First-principles data

TiSe3 [P2_1/m]
functional: GFN1-xTB (tight binding)
remark: doubtful; without LO-TO splitting
highest phonon wavenumber at q = 0 (without LO–TO splitting): 291 1/cm

ZrRuFeSi [F-43m]
functional: AM05
remark: without LO-TO splitting
highest phonon wavenumber at q = 0 (without LO–TO splitting): 282 1/cm

In2GeS [R-3m]
functional: DFT-LDA
remark: without LO-TO splitting
highest phonon wavenumber at q = 0 (without LO–TO splitting): 166 1/cm

Ti2W2C3 [I4/mmm]
functional: PET-OMat-S (machine-learned potential)
remark: without LO-TO splitting
highest phonon wavenumber at q = 0 (without LO–TO splitting): 811 1/cm

ordered V2Ga0.5Al0.5N [P-6m2]
functional: PET-MAD-S 1.6 (machine-learned potential)
remark: without LO-TO splitting
highest phonon wavenumber at q = 0 (without LO–TO splitting): 570 1/cm

ordered TaCuSiAs0.5P0.5 [P4mm]
functional: GGA-PBEsol
remark: without LO-TO splitting
highest phonon wavenumber at q = 0 (without LO–TO splitting): 434 1/cm

PdAgO2 [Pmmm], +2% biaxial strain in the (001) plane
functional: MACE-MPA-0 (machine-learned potential)
remark: without LO-TO splitting
highest phonon wavenumber at q = 0 (without LO–TO splitting): 455 1/cm

WPtAg [P4/nmm], +2.4% biaxial strain in the (001) plane, other dimensions held
functional: PET-OMat-S (machine-learned potential)
remark: without LO-TO splitting
highest phonon wavenumber at q = 0 (without LO–TO splitting): 190 1/cm